r2SCAN+rVV10 gives the coincidence interface of Al3Sc(111) with two sheets of graphene (matched at 3:16 surface cells, rotated by 30°, graphene strained by 1.8% and 1.8%) (remark: an idealized interface) a closest approach of Al and C atoms across the interface of 3.61 Å and a closest approach of Sc and C atoms across the interface of 3.73 Å.